First-principles data

## InGaZnO₄ in the amorphous state, O atom (bonded to 1 In, 1 Ga and 1 Zn; 3.44 Å from the defect) at an O vacancy (charge +2; the missing O was bonded to 2 In and 2 Zn; nearest metals Zn at 2.2 Å, In at 2.3 Å, In at 2.4 Å, Zn at 2.5 Å and Zn at 3.4 Å)
DFT-r2SCAN results
remark: not checked against measurements; a learned potential made the glass; without the cell's charged background, about 0.2 eV higher per unit of positive charge; with the core hole its sign may differ
initial-state ΔBE(O 1s) vs. the O mean in the defect-free film: -0.09 eV
O 1s BE shift (initial state only, same atom, defective minus pristine): 0.24 eV